Al(CH3CH(CH2)CH3)I adsorbed on Al-terminated θ-CuAl2(001) by rev-vdW-DF2 → net Bader charge on the adsorbate 0.07 e, work function change on adsorption (one adsorbate per 1.46 nm²) 0.10 eV, highest harmonic wavenumber of the adsorbate 3001 cm-1
acetic acid adsorbed on Ge(100)-(2×1), with one OH and one H on each dimer, and every OH on the same side of the row, coverage 0.78 per nm², intact by r2SCAN+rVV10 → net Bader charge on the adsorbate -0.04 e, vacuum level shift on adsorption -0.24 eV
Al(iPr-amd) adsorbed on Cu(111), iPr-amd: N,N'-diisopropylacetamidinate by rev-vdW-DF2 → net Bader charge on the adsorbate 0.94 e, work function change on adsorption (one adsorbate per 1.41 nm²) -1.46 eV, highest harmonic wavenumber of the adsorbate 3064 cm-1
CH3CNCH3/Al3Sc(111) with mixed Al/Sc termination by rev-vdW-DF2 → net Bader charge on the adsorbate -1.37 e, work function change on adsorption (one adsorbate per 1.16 nm²) -0.59 eV, highest harmonic wavenumber of the adsorbate 3002 cm-1
monatomic hydrogen adsorbed on the (100) facet of CoSi terminated by both Co and Si after adsorption of 16.2 silicon atoms per square nanometer, surface cell area 1.17 nm² by rev-vdW-DF2 (remark: the surface itself rearranges; the layer rearranges into a lower form than its reference; the layer is metastable) → net Bader charge on the adsorbate -0.62 e, work function change on adsorption -0.04 eV, highest harmonic wavenumber of the adsorbate 2074 cm-1
CH2CHCH adsorbed on Ru(0001) by rev-vdW-DF2 → net Bader charge on the adsorbate -0.58 e, work function change on adsorption (one adsorbate per 1.02 nm²) -0.61 eV, highest harmonic wavenumber of the adsorbate 3041 cm-1
Si2Cl6 adsorbed on the clean Ir(111) surface, not dissociated, surface concentration 0.98E14 cm-2 by r2SCAN+rVV10 (remark: at best metastable, as a reacted form is lower in r2SCAN+rVV10) → net Bader charge on the adsorbate -0.01 e, work function change on adsorption -0.52 eV
CHOH on CH2CHCH2/Rh(111) at a precoverage of 3.0 CH2CHCH2/nm², surface cell area 1.01 nm² by rev-vdW-DF2 → net Bader charge on the adsorbate -0.18 e, work function change on adsorption 0.17 eV, highest harmonic wavenumber of the adsorbate 3288 cm-1
atomic Si on the mixed Al/Ni-terminated NiAl(110) surface by rev-vdW-DF2 → net Bader charge on the adsorbate -0.34 e, work function change on adsorption (one adsorbate per 0.94 nm²) 0.03 eV, highest harmonic wavenumber of the adsorbate 260 cm-1
HCl adsorbed on Si-terminated tetragonal MoSi2(112) precovered with 9.7 N per nm², 1.24 nm² cell by rev-vdW-DF2 (remark: the surface itself rearranges; an adsorbed state may be short-lived; only a state on top of the layer, and a chemisorbed one may have been missed; the layer has a lower arrangement that the search missed; may include a further rebuilding of the surface) → net Bader charge on the adsorbate -0.08 e, work function change on adsorption 0.43 eV, highest harmonic wavenumber of the adsorbate 1932 cm-1
NEt3 adsorbed on amorphous Si2N2O with 1.7 NH2, 3.4 OH and 3.4 NH per nm², not dissociated, surface concentration 0.85E14 cm-2 by r2SCAN+rVV10 (remark: one small patch, and a learned potential made the glass; the surface is metastable, as it has a lower form) → net Bader charge on the adsorbate 0.08 e, vacuum level shift on adsorption -0.49 eV
N2H4 adsorbed on Si(111), with one CH3 on each top Si atom, coverage 0.87 per nm², intact by r2SCAN+rVV10 → net Bader charge on the adsorbate 0.00 e, vacuum level shift on adsorption -0.08 eV
Hf(NMe2)4 adsorbed on hydroxylated monoclinic ZrO2(-111), with 4.5 bridging OH per nm², not dissociated, surface concentration 0.75E14 cm-2 by r2SCAN+rVV10 (remark: a bond of the surface opens) → net Bader charge on the adsorbate 0.07 e, vacuum level shift on adsorption -0.27 eV
trimethyl(pyrrolidino)silane adsorbed on dried amorphous SiO2, with strained, exposed Si and 1.4 free OH per nm², not dissociated, surface concentration 0.69E14 cm-2 by r2SCAN+rVV10 (remark: one small patch, and a learned potential made the glass; the surface is metastable, as it has a lower form) → net Bader charge on the adsorbate 0.08 e, vacuum level shift on adsorption -1.17 eV
Mo(NH3)Cl3 adsorbed on Mo/N-terminated β-Mo2N(001) by rev-vdW-DF2 (remark: some starts fell apart, so it may be short-lived) → net Bader charge on the adsorbate -0.82 e, work function change on adsorption (one adsorbate per 1.08 nm²) -0.55 eV, highest harmonic wavenumber of the adsorbate 3460 cm-1
4-methylamino-3-penten-2-one adsorbed on hydroxylated α-Al2O3(0001), with 15.3 bridging OH per nm², coverage 0.73 per nm², intact by r2SCAN+rVV10 → net Bader charge on the adsorbate 0.02 e, vacuum level shift on adsorption -0.05 eV
H2O on hydroxylated β-Ga2O3(010) (5.8 terminal and 5.8 bridging OH per nm²), not dissociated, surface concentration 0.73E14 cm-2 by r2SCAN+rVV10 → net Bader charge on the adsorbate 0.03 e, vacuum level shift on adsorption -0.02 eV
SiMe3(NMe2) adsorbed on bare wurtzite ZnO(10-10), not dissociated, surface concentration 0.75E14 cm-2 by r2SCAN+rVV10 → net Bader charge on the adsorbate 0.14 e, vacuum level shift on adsorption -1.02 eV
Al(CH3)3F/IrAl(110) with mixed Al/Ir termination by rev-vdW-DF2 → net Bader charge on the adsorbate 0.03 e, work function change on adsorption (one adsorbate per 1.02 nm²) -0.49 eV, highest harmonic wavenumber of the adsorbate 3029 cm-1
SiMe3(OEt) adsorbed on hydroxylated anatase TiO2(001), with 4.7 terminal OH per nm², not dissociated, surface concentration 0.78E14 cm-2 by r2SCAN+rVV10 (remark: the real surface's reconstruction is left out) → net Bader charge on the adsorbate 0.06 e, vacuum level shift on adsorption -0.49 eV
SiF(CH3)2 on W(110) by rev-vdW-DF2 → net Bader charge on the adsorbate -0.36 e, work function change on adsorption (one adsorbate per 1.14 nm²) -0.55 eV, highest harmonic wavenumber of the adsorbate 3037 cm-1
atomic O adsorbed on fluorinated hexagonal La2O3(0001), with 15.0 F per nm², adsorbate density 0.83 nm^-2 by r2SCAN+rVV10 (remark: the clean slab may have lower forms; one of several forms of this termination; the surface is metastable, as it has a lower form; a bond of the surface opens) → net Bader charge on the adsorbate -0.76 e, vacuum level shift on adsorption 0.34 eV, magnitude of the adsorbate's Hirshfeld spin moment 0.00 μB
W(CH3NCH2) adsorbed on Si-terminated tetragonal WSi2(112) by rev-vdW-DF2 → net Bader charge on the adsorbate -0.44 e, work function change on adsorption (one adsorbate per 1.24 nm²) -0.58 eV, highest harmonic wavenumber of the adsorbate 2978 cm-1
SiMe2(NMe2)2 adsorbed on bare RuAl(110), not dissociated, surface concentration 1.00E14 cm-2 by r2SCAN+rVV10 → net Bader charge on the adsorbate 0.02 e, work function change on adsorption -1.67 eV